When CuScAs2O7 in C2, monoclinic is calculated with DFT-r2SCAN, the distance between the nearest arsenic and oxygen atoms is 1.66 Å, the distance between the nearest scandium and oxygen atoms is 2.02 Å and the distance between the nearest copper and oxygen atoms is 2.12 Å.
When Tl2HgSiSe4 in I-42m is calculated with r²SCAN+rVV10, the distance between the nearest silicon and selenium atoms is 2.30 Å, the distance between the nearest mercury and selenium atoms is 2.70 Å and the distance between the nearest thallium and selenium atoms is 3.29 Å.
When AgB2S4O16 in P-1, triclinic is calculated with DFT-r2SCAN, the distance between the nearest sulfur and oxygen atoms is 1.41 Å, the distance between the nearest boron and oxygen atoms is 1.46 Å and the distance between the nearest silver and oxygen atoms is 2.13 Å.
We ran DFT-r2SCAN on Lu2Ti4O11 in C2/c, monoclinic and found that its distance between the nearest titanium and oxygen atoms is 1.79 Å and its distance between the nearest lutetium and oxygen atoms is 2.18 Å.